Compound, Symmetry, Case, Theory, Remark, γ_surf [J/m2]
AgCu2Zn3, P4/mmm, "(110) surface, 8.0 Å film", WC, -, 1.68
Ag8Cu, P-31m, "(0001) surface, 6.9 Å film", HSE, doubtful: it includes the strain energy of another functional's geometry, 0.78
AgCu5Zn4, P4/mmm, "(101) surface, 11.4 Å film", LDA, doubtful: it includes the strain energy of another functional's geometry, 1.73
Sm-type Li(0001) slab, -, 5.0-Å-thick slab, MEAM (force field), -, 0.36